Calculated properties

crystal; system; functional; remark; number of contacts per unit area between film Sc and electrode N atoms [per nm²]; min. contact length (film Sc to electrode N) [Å]; average contact length d_avg from scandium in the film to nitrogen in the electrode [Å]; number of contacts per unit area between film Ga and electrode V atoms [per nm²]; min. contact length (film Ga to electrode V) [Å]; average contact length d_avg from gallium in the film to vanadium in the electrode [Å]
shorted thin-film capacitor of wurtzite-structured Ga0.67Sc0.33N(0001) with N-terminated VN(111) as top and bottom electrodes; 8 cation planes thick, ordered alloy with zigzag chains of the rarer cation, rock-salt VN strained to fit the film, abrupt single-domain model, at the interface that the polarization points away from; r2SCAN+rVV10; "not checked against measurements; an electrode reconstructed"; 3.5; 2.59; 2.59; 7.0; 2.90; 2.98